Computed values

Crystal & Space group & System & Theory & Remark & Result & experiment \\
\hline
MgHg$_3$Te$_4$ & No. 215 & lithium substitutional on mercury ($\mathrm{Li_{Hg}}$), in the growth that favours it most & r2SCAN+rVV10 with HSE06 band edges & - & energy of formation for net charge +1 with the electron chemical potential at the VBM 1.14 eV; energy of formation for net charge 0 with the electron chemical potential at the VBM 0.76 eV; energy of formation for net charge -1 with the electron chemical potential at the VBM 0.78 eV & - \\
orthorhombic Ru$_2$Ge$_3$ & - & (010) face, top layer 2 Ge, then 2 Ru & DFT (r2SCAN) & - & E$_{vac}$ − E$_F$ 4.5 eV & - \\
orthorhombic Li$_3$AlF$_6$ & - & fluorine self-interstitial ($\mathrm{F_{i}}$), in the growth that favours it most & r2SCAN with HSE06 band edges & - & energy of formation for net charge +1 with the electron chemical potential at the VBM 0.80 eV; energy of formation for net charge 0 with the electron chemical potential at the VBM 2.31 eV; energy of formation for net charge -1 with the electron chemical potential at the VBM 5.25 eV & - \\
6H-SiC & - & phosphorus substitutional on silicon ($\mathrm{P_{Si}}$), site 2b at 1/3 2/3 0.83 & hybrid DFT (HSE06) & further charges may be stable & donor level (0/+1) above E$_v$ 2.83 eV; donor level (0/+1) below E$_c$ 0.08 eV & SiC (6H, P63mc): defect level below the conduction band = 130 meV (for P, donor, cubic site), defect level below the conduction band = 80 meV, or 0.08 eV (for P, donor, hexagonal Si site) \\
Hf2Ru3Sb2 & R3m & (01-15) surface, ending in Sb over Ru and Hf, from the bulk band edges & hybrid DFT (HSE06) & - & ionization energy 4.0 eV & - \\
Ga$_4$Sb$_3$As & No. 121 & (101) face, top layer a half-occupied layer of Sb, then Ga, from the bulk band edges & hybrid DFT (HSE06) & - & ionization energy 4.8 eV & - \\
PdGeSeS$_2$ & No. 12 & germanium on the palladium site ($\mathrm{Ge_{Pd}}$) & r2SCAN+rVV10 with HSE06 band edges & further charges may be stable & donor level (0/+1) above E$_v$ 0.66 eV; donor level (0/+1) below E$_c$ 1.38 eV & - \\
Ge2TeSe & Pmc21 & (100) surface, ending in half a plane of GeTe over GeSe & r2SCAN+rVV10 & - & calculated surface gap 0.32 eV & - \\
V$_4$SiC$_2$ & No. 63 & neutral carbon monovacancy ($\mathrm{v_{C}}$), C-rich & DFT (r2SCAN) & - & defect formation energy (no ionic relaxation) 2.17 eV; total magnetic moment change ΔM 0.0 μB & - \\
3R-MoS$_2$ & No. 160 & fluorine substitutional on sulfur ($\mathrm{F_{S}}$), site 3a at 0 0 0.42 & r2SCAN+rVV10 with HSE06 band edges & - & donor level (0/+1) above E$_v$ 0.69 eV; donor level (0/+1) below E$_c$ 0.73 eV; acceptor level (-1/0) above E$_v$ 1.34 eV; acceptor level (-1/0) below E$_c$ 0.08 eV & - \\
Pd(SeO$_3$)$_2$ & No. 14 & (001) face, top layer a half-occupied layer of O, then a half-occupied layer of O and Se & DFT (r2SCAN) & - & calculated surface gap 0.38 eV & - \\
Ba$_2$Nb$_5$O$_9$ & No. 123 & Zn at infinite dilution & DFT (r2SCAN) & it replaces Nb; with a chemical potential of -0.64 eV for the replaced atom & solution energy relative to the elemental solute 1.41 eV & - \\
Sc$_2$Se$_3$ & No. 12 & bromine substitutional on selenium ($\mathrm{Br_{Se}}$), site 4i at 0.26 0 0.75 & r2SCAN with HSE06 band edges & - & donor level (0/+1) above E$_v$ 1.39 eV; donor level (0/+1) below E$_c$ 0.01 eV & - \\
2H-GaSb & - & tin substitutional on antimony ($\mathrm{Sn_{Sb}}$) & hybrid DFT (HSE06) & - & acceptor level (-1/0) above E$_v$ 0.02 eV; acceptor level (-1/0) below E$_c$ 0.72 eV & - \\
orthorhombic SiSe$_2$ & No. 72 & chromium substitutional on silicon ($\mathrm{Cr_{Si}}$), in the growth that favours it most & r2SCAN+rVV10 with HSE06 band edges & further charges may be stable & energy of formation for net charge +1 with the electron chemical potential at the VBM 1.13 eV; energy of formation for net charge 0 with the electron chemical potential at the VBM 1.45 eV; energy of formation for net charge -1 with the electron chemical potential at the VBM 2.63 eV; energy of formation for net charge -2 with the electron chemical potential at the VBM 5.76 eV & - \\
CdZn$_7$Se$_8$ & No. 216 & praseodymium substitutional on cadmium ($\mathrm{Pr_{Cd}}$), in the growth that favours it most & r2SCAN with HSE06 band edges & further charges may be stable & formation energy for E$_F$ in the middle of the band gap 1.41 eV & - \\
Sr$_2$Al$_6$O$_{11}$ & No. 58 & - & DFT (r2SCAN) & - & formation energy from the elements -3.3 eV atom⁻¹ & - \\
gamma-Ca2SiO4 & Pnma & Li on Ca's site, site 4a at 0 0 0 & r2SCAN with HSE06 band edges & further charges may be stable & unpaired-spin count for q = 0 1; unpaired-spin count for q = -1 0.00 & - \\
Ta$_{0.5}$Nb$_{0.5}$S$_2$ & No. 194 & randomly mixed alloy & r2SCAN+rVV10 & - & site-averaged size of the atomic-sphere spin moment on niobium 0.29 μB; site-averaged size of the atomic-sphere spin moment on tantalum 0.19 μB & - \\
HgCdTe2 & Pmn21 & (010) surface, ending in CdTe over CdTe, from the bulk band edges & hybrid DFT (HSE06) & - & ionization energy 5.5 eV & - \\
CuCo$_3$(PO$_4$)$_4$ & No. 6 & (010) face, top layer O, then O and CuCoP$_2$O$_4$, from the bulk band edges & hybrid DFT (HSE06) & - & ionization energy 9.5 eV & - \\
KF·2H$_2$O & No. 26 & (100) face, top layer 0.5 F (out of FH$_2$O), then H, from the bulk band edges & hybrid DFT (HSE06) & - & ionization energy 8.3 eV & - \\
CdInSbTe & R3m & Y on Cd's site & r2SCAN+rVV10 with HSE06 band edges & - & donor level (0/+1) above E$_v$ 0.81 eV; donor level (0/+1) below E$_c$ 0.00 eV & - \\
Sr$_2$P$_2$Se$_6$ & No. 148 & - & hybrid DFT (HSE06) & - & calculated monolayer band gap 3.35 eV & - \\
GaAs & F-43m & Mn migration by the interstitial mechanism, zinc-blende, charge +2, unpaired electrons: 5 & hybrid DFT (HSE06) & - & 3D migration barrier 0.77 eV & - \\
Ni0.75Fe0.25CO3 & R-3c & random alloy & r2SCAN+U & - & heat of mixing 1.9 meV/atom; alloy interaction parameter 0.050 eV per shared site; spin magnetisation per atom 0.00 μB/atom; calculated density 4.26 g/cc; volume in excess of the Vegard's law prediction 0.0 % & - \\
Ni$_5$Zn$_2$Al & No. 139 & (114) face, top layer Ni$_5$Zn$_2$Al, then Ni$_5$Zn$_2$Al & DFT (r2SCAN) & - & directionally averaged tensile surface stress 3.3 N/m & - \\
Cu$_2$WO$_4$ & No. 2 & niobium substitutional on tungsten ($\mathrm{Nb_{W}}$), site 2i at 0.35 0.64 0.77 & hybrid DFT (HSE06) & further charges may be stable & acceptor level (-1/0) above E$_v$ 0.75 eV; acceptor level (-1/0) below E$_c$ 1.59 eV & - \\
LiTa$_{0.5}$Nb$_{0.5}$O$_3$ & No. 161 & randomly mixed alloy & DFT (r2SCAN) & - & heat of mixing 1.3 meV/atom; alloy interaction parameter 0.026 eV per shared site; calculated density 6.04 g/cc; volume in excess of the Vegard's law prediction 0.0 % & - \\
Ta$_4$Rh$_5$Sb$_5$ & No. 82 & (312) face, top layer RhSb, then Ta$_4$Rh$_3$Sb$_4$ & DFT (r2SCAN) & - & E$_{vac}$ − E$_F$ 4.4 eV & - \\
arsenopyrite-type RuSbTe & P21/c & Se on Te's site, in the growth that favours it most & r2SCAN with HSE06 band edges & - & formation energy for E$_F$ in the middle of the band gap 0.20 eV & - \\
Zn$_2$AlO$_2$N & No. 36 & lithium substitutional on zinc ($\mathrm{Li_{Zn}}$), in equilibrium with the phases into which the crystal would decompose & r2SCAN with HSE06 band edges & further charges may be stable & energy of formation for net charge 0 with the electron chemical potential at the VBM 1.91 eV; energy of formation for net charge -1 with the electron chemical potential at the VBM 3.56 eV & - \\